First-principles data

- B2NAs (P-4m2), +2% biaxial strain in the (001) plane: DFT (PBEsol) Debye characteristic temperature from elastic data 894.5 K
- Na4Cl3F (Pm-3m): DFT (PBEsol) Debye characteristic temperature from elastic data 333.6 K
- KYS2 (R-3m): DFT (PBEsol) Debye characteristic temperature from elastic data 347.4 K
- LiGa2 (Fm-3m): DFT (PBEsol) Debye characteristic temperature from elastic data 175.4 K
- TiMoN (P3m1): r2SCAN meta-GGA Debye characteristic temperature from elastic data 614.0 K
- δ-WN (P-6m2): DFT (PBEsol) Debye characteristic temperature from elastic data 513.4 K
- ZrTaGe2 (R-3m): r2SCAN meta-GGA Debye characteristic temperature from elastic data 337.5 K
- BaZn (R-3m): DFT (PBEsol) Debye characteristic temperature from elastic data 185.2 K
- TiTaRuAl (P4mm): DFT (PBEsol) Debye characteristic temperature from elastic data 350.4 K
- TiHfCO (P4/mmm): DFT (PBEsol) Debye characteristic temperature from elastic data 596.5 K
- WTa2Pt (P4/mmm): DFT (PBEsol) Debye characteristic temperature from elastic data 282.6 K
- ZrTaCN (P4/mmm): DFT (PBEsol) Debye characteristic temperature from elastic data 619.2 K
- TiSiC2 (P-4m2): DFT (PBEsol) Debye characteristic temperature from elastic data 592.3 K
- TaNbRu2 (P4/mmm): DFT (PBEsol) Debye characteristic temperature from elastic data 353.1 K
- Rb4I3F (Pm-3m): DFT (PBEsol) Debye characteristic temperature from elastic data 123.2 K
- Pb2NH (R-3m): DFT (PBEsol) Debye characteristic temperature from elastic data 211.0 K